Simulation summary

crystal; space group; case; method; remark; result
amorphous In-Zn oxide (In:Zn = 1:1); -; "O atom (neighbours Zn at 1.98 Å (which has 5 O), Zn at 2.02 Å (4 O), Zn at 2.02 Å (4 O), In at 2.16 Å (5 O); 2.42 Å from the defect) at interstitial H (charge 0; as H on metal; nearest metals Zn at 1.7 Å, In at 2.1 Å, In at 2.4 Å, In at 3.0 Å and In at 3.3 Å)"; LAK on r²SCAN geometries; "a learned potential made the glass; the structure isn't a minimum in HSE06; this form is never the stable one in HSE06"; "s contribution to the local spin moment in the PAW sphere 0.004 electrons; p-orbital spin population in the atom's PAW sphere 0.142 electrons"
CHI3⁻(g) → CI3(g) + H⁻(g); -; -; ωB97M-V//ωB97X-D3(BJ); not checked against measurements; D(0 K) 4.62 eV
wurtzite AlN with Mg on 25% of the cation sites and Ge on 25% of the cation sites; -; stress-free, one quasi-random Al24Mg12Ge12N48 cell; LDA; the same calculation in r2SCAN+rVV10 missed its lab check; k_t² 6.3 %
elementary step Al(CH3)2F* + * → Al(CH3)F* + CH3* on Al-terminated Al3Ti(110); -; -; RPBE//rev-vdW-DF2; this method puts whole depositions too far uphill; energy change of the surface reaction, each species adsorbed on its own -0.11 eV
amorphous In-Ga oxide (In:Ga = 1:1); -; "In atom (bonded to 6 O; 3.79 Å from the defect) at an O vacancy holding two H (charge +2; as one H on metal and a hydroxyl; the missing O was bonded to 2 In and 1 Ga; nearest metals Ga at 1.9 Å, In at 2.3 Å, In at 2.3 Å, Ga at 3.6 Å and In at 3.7 Å)"; LAK on r²SCAN geometries; "such values missed their lab check, which had only other elements; a learned potential made the glass"; nuclear quadrupole interaction constant C_Q(¹¹⁵In) -257 MHz
free-standing (010) slab of polar orthorhombic (Pca21) ZrO2 with 4 cation layers; -; c as the polar axis, uptake of 2 H2O per surface in a 27 Å² cell; PBEsol on r²SCAN+rVV10 geometries; "the same calculation in r2SCAN+rVV10 missed its lab check; it may have no barrier to the lower form; only metastable"; "surface energy (mean of both faces, relative to the crystal and free H2O at 0 K) -0.18 J/m2; adsorption energy per H2O relative to the bare film (negative if favorable) -1.562 eV"
β-Si3N4(0001) with 6.0 surface NH2 and 6.0 surface NH species per square nanometre; -; "reaction N-SiH2(NEt2)* + H → N-SiH2* + HNEt2 (ligand's removal by a hydrogen atom; following N-H* + SiH2(NEt2)2 → N-SiH2(NEt2)* + HNEt2; the grafted Si is bonded to one NH of the surface), 1.50 nm² surface cell"; HSE06-D3(BJ)//r²SCAN+rVV10 with a ωB97M-V cluster correction; "not checked against measurements; the saddle covers only part of the step"; "activation energy with respect to the adsorbed reactant 0.52 eV; transition-state energy relative to the separated reactants 0.59 eV"
dehydrated amorphous SiO2 with strained, exposed Si sites and 1.4 free OH/nm²; -; "S atom (in C2H5S; bonded to C, and to Si of the surface; accepting an H bond from O) of reacted EtSH (split into C2H5S (on Si) and H (on O)), at a coverage of 0.69/nm²"; r²SCAN+rVV10; "one small patch, and a learned potential made the glass; the surface is metastable, as it has a lower form; other products may be lower"; "bond length d(S-C) 1.86 Å; adsorbate–surface S–Si bond length 2.14 Å; H···A hydrogen-bond length (accepted from O) 2.11 Å; perpendicular height above the outermost heavy atom of the adsorbate-free substrate 0.5 Å"
Cl atom loss from gaseous CClI3 to form CI3; -; -; PBE0-D3(BJ)//ωB97X-D3(BJ); not checked against measurements; bond dissociation energy at 0 K 2.71 eV
bare C54-TiSi2(001) slab; -; reaction butanal → C4H7O* + H* (by C-H scission), supercell area 1.57 nm², p_gas = 10 Pa; transition-state theory on optB88-vdW//r²SCAN+rVV10; "r2SCAN+rVV10 missed its lab check on sticking probabilities; assumes that the H is carried off; other bonds change too; the adsorbed molecule has a nearly broken bond; the slab has a lower form"; "log10 of the site-normalised net rate (s⁻¹) at 150 °C, parallel reactions not considered 4.3; log10 of the site-normalised net rate (s⁻¹) at 250 °C, parallel reactions not considered 4.4; log10 of the site-normalised net rate (s⁻¹) at 350 °C, parallel reactions not considered 4.4; log10 of the site-normalised net rate (s⁻¹) at 450 °C, parallel reactions not considered 4.4"
bare CaO(100); -; reaction Ca* + Hacac(g) → Ca(acac)* + H* (on O) at a top Ca atom (originally bonded to 5 O), 1.37 nm² cell; ωB97M-V//r²SCAN+rVV10; not checked against measurements; reaction energy of ligand uptake -2.30 eV
hydroxylated (110) face of rutile SnO2 with 4.7 terminal OH and 4.7 bridging OH per nm²; -; "reaction (O)2Sn(NMe2)2* + H2O → (O)2Sn(NMe2)(OH)* + HNMe2 (co-reactant's ligand exchange; following O-H* + Sn(NMe2)4 → O-Sn(NMe2)3* + HNMe2 and then O-H* + O-Sn(NMe2)3* → (O)2Sn(NMe2)2* + HNMe2; the grafted Sn is bonded to two O of the surface), 1.29 nm² surface cell"; transition-state theory on RPBE//r²SCAN+rVV10; "r2SCAN+rVV10 missed its lab check on barriers; a lower path may exist; sensitive to the slab's thickness; the products lie above the transition state; the starting fragment isn't quite the equation's"; "log10 of the reaction rate per free site in s⁻¹ from the gas at 1 Torr and 100 °C -2.4; log10 of the reaction rate per free site in s⁻¹ from the gas at 1 Torr and 200 °C -1.6; log10 of the reaction rate per free site in s⁻¹ from the gas at 1 Torr and 300 °C -1.1; log10 of the reaction rate per free site in s⁻¹ from the gas at 1 Torr and 400 °C -0.7"
the gas-phase insertion SiH2I2 + SiCl2 → SiH2ISiCl2I; -; -; transition-state theory with Eckart tunneling on PBE0-D3(BJ)//ωB97X-D3(BJ); "the same calculation in ωB97M-V missed its lab check on rates; may be far slower at low pressure"; "log₁₀ of the second-order rate constant (cm³ molecule⁻¹ s⁻¹) in the infinite-pressure limit at 100 °C -16.4; log₁₀ of the second-order rate constant (cm³ molecule⁻¹ s⁻¹) in the infinite-pressure limit at 200 °C -16.1; log₁₀ of the second-order rate constant (cm³ molecule⁻¹ s⁻¹) in the infinite-pressure limit at 300 °C -15.9; log₁₀ of the second-order rate constant (cm³ molecule⁻¹ s⁻¹) in the infinite-pressure limit at 400 °C -15.8"
gaseous IrCl3(OH)⁻; -; triplet, anion of: trichloro(hydroxo)iridium; ωB97X-D3(BJ); -; "q_Hirshfeld(Ir) 0.20 e; least positive chlorine partial atomic charge (Hirshfeld) -0.35 e; most positive stockholder (Hirshfeld) charge of any Cl atom -0.30 e; Hirshfeld charge on the OH ligand -0.24 e; unpaired spin population on iridium from Hirshfeld analysis 1.50; min. Hirshfeld spin on one Cl atom 0.09"
reaction Ru(EtCp)2(g) + 28 H2O(g) → Ru(s) + 14 CO2(g) + 37 H2(g); -; -; ωB97M-V with measured sublimation enthalpies; this method missed its lab check; reaction enthalpy at 298 K 12.63 eV
nitrogen–magnesium neutral-atom pair in isolation; -; lowest electronic state found, relative to the separated-atom limit; scalar-relativistic LDA; not checked against measurements; "interatomic potential at 0.7 Å 79.51 eV; interatomic potential at 0.8 Å 50.58 eV; interatomic potential at 0.9 Å 33.68 eV; interatomic potential at 1 Å 22.74 eV; interatomic potential at 1.1 Å 15.01 eV; interatomic potential at 1.2 Å 9.423 eV"
aluminum–osmium neutral-atom pair in isolation; -; lowest electronic state found, head-on collision, vs. center-of-mass energy; scalar-relativistic r²SCAN; not checked against measurements; "classical turning point at 300 eV 0.788 Å; classical turning point at 1000 eV 0.557 Å; classical turning point at 3000 eV 0.3881 Å"
atomic Si adlayer on Co(0001); -; surface cell area 0.85 nm²; optB88-vdW//rev-vdW-DF2; not checked against measurements; "average formation energy per adsorbed species at 1.2 per square nanometre, relative to SiH4 and H2 in the gas phase -0.50 eV; average formation energy per adsorbed species at 11.8 per square nanometre, relative to SiH4 and H2 in the gas phase -0.77 eV; average formation energy per adsorbed species at 14.1 per square nanometre, relative to SiH4 and H2 in the gas phase -0.68 eV; average formation energy per adsorbed species at 18.8 per square nanometre, relative to SiH4 and H2 in the gas phase -0.28 eV"
dangling bond of O3≡Si• type near the SiO2/Si0.5Ge0.5(001) interface (Si0.5Ge0.5 strained to Si); -; 3.6 Å into the amorphous SiO2 from interface 2, total charge 0, reaction: Si• + H2O → Si-OH + H; r²SCAN + transition-state theory with a kT/h prefactor; "one path at one site in one model; an end point may not be fully relaxed; the path dips below its start; not checked against measurements"; "common logarithm of the forward rate coefficient in s⁻¹, with zero-point correction, at 125 °C 10.7; common logarithm of the forward rate coefficient in s⁻¹, with zero-point correction, at 400 °C 11.8"
layered hexagonal (held flat) AlN with Be on 2.08% of the cation sites and O on 2.08% of the anion sites; -; stress-free, one quasi-random Al47BeN47O cell; r2SCAN; not checked against measurements; "a-axis length 3.289 Å; lattice parameter c 4.134 Å"
bare TiN(100); -; reaction Si2H6 → SiH3* + SiH3* (dissociative adsorption), 1.16 nm² cell; RPBE//r²SCAN+rVV10; not checked against measurements; "precursor-state adsorption energy before reaction (negative = bound) 0.27 eV; E_rxn (product vs. separated reactants) 0.42 eV"
4H-SiC; P63mc; Co on C's site, 4H polytype, quasi-cubic (k) C site, charge -1, Co relaxed off the site, like an interstitial beside a vacancy, no free-carrier scattering, 1e20 defects/cm³, 300 K, relaxation-time approximation; r²SCAN + T-matrix and Boltzmann transport; "this method missed its lab check on dopants that give free carriers; the defect's scattering is probably a little low"; "frequency at which the cumulative κ_L reaches 50% of its total 2.4 THz; phonon mean free path at 50% cumulative thermal conductivity 2200 nm"
surface obtained from the bare (111) face of bixbyite-structured In2O3 by exchanging 3.4 O per nm² for 2 Br apiece; -; 1.78 nm² surface cell; rev-vdW-DF2//r²SCAN+rVV10; a rebuilt layer, which a real surface needn't reach; vacuum-level shift ΔE_vac from the unmodified surface, with the slab-interior potential as reference 0.93 eV
the gas-phase ion-pair formation e⁻ + SbFBr → SbBr⁺ + F⁻ + e⁻; -; -; CCSD(T)//ωB97X-D3(BJ); not checked against measurements; thermochemical onset at 0 K 9.19 eV